When HfMnSe$_4$ [C2/m] is calculated with r2SCAN+rVV10, the K$_0$ is 33 GPa.
We ran r2SCAN+rVV10 on rocksalt OSr [Fm$\bar{3}$m] and found that its K$_0$ is 96 GPa. As measured, it has a bulk modulus of 91 GPa (halite, 298 K, isothermal).